Simulation summary

At the level of a mean-field microkinetic model on optB88-vdW//rev-vdW-DF2 (worse than guessing on published processes), thermal ALD of MoSi2 on Mo/Si-terminated tetragonal MoSi2(110) from Mo((CH3)3CN)2(N(CH3)2)2, then SiH2I2 (doses: 10 Pa for 2 s then 100 Pa for 10 s, with 5 s purges) (remark: this model missed its lab check; growth from the precursor alone may be false; the model has no sink for the precursor's carbon, so any that stays limits growth; some by-products' volatility is assumed; saturation is unsure, as dense layers rebuild the surface; no growth of MoSi2, with solid Si3N4 favoured; that may be false, as this functional puts deposition too far uphill) shows a net Mo loading per cycle at T = 100 °C of 0.00 atoms/nm² and a net Si loading per cycle at T = 100 °C of 0.00 atoms/nm².
At the level of a mean-field microkinetic model on RPBE//rev-vdW-DF2 (worse than guessing on published processes), the Mo$_{5}$Si$_{3}$ film grown by thermal ALD from sequential MoI$_{4}$ and Si$_{3}$H$_{8}$ exposures, in that order, on Si-terminated Mo$_{5}$Si$_{3}$(110) (doses: 10 Pa for 2 s then 100 Pa for 10 s, with 5 s purges) (remark: this model missed its lab check; growth from the precursor alone may be false; some by-products' volatility is assumed; no growth of Mo5Si3; that may be false, as this functional puts deposition too far uphill) shows a net Mo loading per cycle at T = 100 °C of 0.00 atoms/nm², a net Si loading per cycle at T = 100 °C of 0.00 atoms/nm², a net Mo loading per cycle at T = 200 °C of 0.00 atoms/nm², a net Si loading per cycle at T = 200 °C of 0.00 atoms/nm², a net Mo loading per cycle at T = 300 °C of 0.013 atoms/nm² and a net Si loading per cycle at T = 300 °C of 0.026 atoms/nm².